Calculated properties

[r²SCAN] LN-type O₃SnZn, +2.25% strain along [0001], no Poisson relaxation: static permittivity = 17.1
[HSE06] cesium potassium lithium oxide CsKLi₂O₂ (#8): mean distance from the Li site to its 3 nearest neighbours = 1.905 Å
[LDA] intermetallic SrCd (#221): density of states within about 0.2 eV of the Fermi level = 0.661 states/eV per atom, mean Fermi velocity = 5.826 10⁵ m/s
[PBEsol] ZrNi2Ag3 (P6/mmm) (remark: without LO-TO splitting): top optical phonon = 336 cm-1
[LDA] intermetallic Au₂CuAl (#123): energy of formation = -0.29 eV/atom
[HSE06] fluorite-type H₂La, +3% biaxial strain parallel to (110), zero out-of-plane strain: density of states within about 0.2 eV of the Fermi level = 0.257 states/eV per atom, mean Fermi velocity = 6.360 10⁵ m/s, energy relative to the unstrained cell = 12.93 meV/atom, mean in-plane stress, positive in tension = 4.333 GPa
[PBEsol] AsB₃N₂ (#21): hole mass (harmonic mean over directions) = 0.316 m_e, shear modulus (Hill average) = 215.3 GPa, Young's modulus (Hill average) = 500.3 GPa, Poisson's ratio (Hill average) = 0.162, Vickers hardness (empirical estimate) = 32.52 GPa
[LDA] BrNSrZn (#166): energy of formation = -1.15 eV/atom